DFT results

Within HSE06 hybrid DFT, a cerium dopant on a lead site in tetragonal TiPbO3 is found to have a nearest-neighbour Ce–O distance, charge state +2 of 2.25 angstrom, a Ce displacement from the ideal lattice site, charge state +2 of 0.18 angstrom, a nearest-neighbour Ce–O distance, charge state +1 of 2.44 angstrom and a Ce displacement from the ideal lattice site, charge state +1 of 0.02 angstrom.